Simulation summary

crystal & space group & case & lab value & functional & result \\
\hline
Na₂Cl₃ & R3̄c & - & - & revPBE & N(E) within ~0.2 eV of EF 0.761 states/eV per atom \\
Cs₂CoS₂ & Ibam & - & - & PET-OMat-S (machine-learned potential) & ΔEf -0.78 eV per atom \\
CdSeMoO₆ & - & two-dimensional crystal, both in-plane lattice constants changed by -3% & - & DFT (LDA) & electron affinity (EA) 5.43 eV \\
Hf₄N₃ & I4/mmm & +1.5% [001] uniaxial strain & - & DFT-PBEsol & lattice parameter a 4.472 Å; cell parameter along the c axis 9.167 Å; density 13.69 g/cc; avg. NN distance rNN 2.212 Å; shortest Hf–neighbor distance in the first coordination shell 2.179 Å; longest center-to-vertex distance in the Hf coordination polyhedron 2.292 Å \\
BeO & F-43m & - & BeO (P63mc): formation enthalpy -611 kJ/mol, or -3.17 eV/atom (298 K) & MACE-MPA-0 (machine-learned potential) & ΔEf -2.89 eV per atom \\
ZnAl2CGe & P3m1 & at 16 GPa & - & PET-OMAD-S (machine-learned potential) & atomic volume 13.3 A^3/atom \\
NiPS₄ & - & two-dimensional crystal & - & r2SCAN+rVV10 & work function Φ 5.20 eV \\
MnNiP₂S₆ & - & two-dimensional crystal, uniaxially strained by +2% along a shortest lattice vector, transverse dimensions unchanged & - & DFT-PBE & electron affinity (EA) 5.18 eV \\
TiMoN₂ & P4/mmm & - & - & MACE-MPA-0 (machine-learned potential) & Voigt–Reuss–Hill shear modulus 79.70 GPa; Young's modulus (Voigt–Reuss–Hill average) 218.4 GPa; elastic modulus C11 402.0 GPa; elastic modulus C12 305.8 GPa; elastic modulus C13 143.0 GPa; elastic modulus C33 534.5 GPa \\
ordered In₀.₅Ga₀.₅S & P6̄m2 & +3% [0001] uniaxial strain & - & SevenNet-l3i5+D3(BJ) (machine-learned potential) & energy relative to the unstrained structure 2.532 meV atom⁻¹; axial stress under uniaxial loading (tensile positive) 0.982 GPa \\
GdRu₂ & Fd3̄m & biaxially strained by +2.4% in the (001) plane, cell otherwise fixed & unstrained GdRu2 (C14, P63/mmc): saturation moment per atom 2.12 μB & WC & net magnetic moment μ 2.23 Bohr magnetons per atom \\
Ba2CaAs2 & Cmc21 & - & - & DFT-PBEsol & longest center-to-vertex distance in the Ca coordination polyhedron 2.985 Å \\